Calculated properties

CuP2O6 (I-42d) | r2SCAN (remark: the magnetic order is undecided) | magnetization M: 0.11 μ_B/atom
SrZrB₂O₆ (R3̄) | PBE | magnetization M: 0.00 μ_B/atom
MgSbO₄H (Pm) | r2SCAN | bulk elastic modulus: 134 GPa
AlGaBi₂O₆ (Cm) | r²SCAN+rVV10 | formation enthalpy: -2.03 eV atom⁻¹
Sn₂AuCoZr₂ (I4̄2d) | r2SCAN | magnetization M: 0.00 μ_B/atom
indium oxide bromide (Pmmn) | optB86b-vdW | formation enthalpy: -1.33 eV atom⁻¹
ZnIr2S4 (Fd-3m) | r2SCAN | magnetization M: 0.00 μ_B/atom
LiTl2Br6 (P-1) | r²SCAN+rVV10 | calculated band-gap energy: 1.20 eV
potassium hexafluoropalladate(IV) (P3̄m1) | r²SCAN+rVV10 | calculated band-gap energy: 2.60 eV
V₄MgO₅ (C2/m) | r²SCAN+U | magnetization M: 0.00 μ_B/atom
barium diselenide (C2/c) | G₀W₀@HSE06 | lowest direct HSE06+G0W0 bandgap: 2.52 eV | Eg^dir − Eg (HSE06+G0W0): 0.06 eV
Pb₂BaO₄ (C2/m) | r2SCAN | formation enthalpy: -1.63 eV atom⁻¹
orthorhombic cesium lead trichloride (Pnma) | r2SCAN | magnetization M: 0.00 μ_B/atom
HoNaCs₂S₃ (C2/m) | HSE06 (remark: 4f levels left out) | calculated minimum vertical gap between the valence and conduction bands: 3.51 eV
cerium orthotantalate (P2/c) | PBE | maximum on-site magnetic moment: 0.89 μB | saturation magnetisation μ_0M_s: 0.00 T | min(E_non-FM) − EFM: -23 meV per magnetic atom
Cs₂PbFeC₆N₆ (Fm3̄m) | r²SCAN+rVV10 | formation enthalpy: -0.12 eV atom⁻¹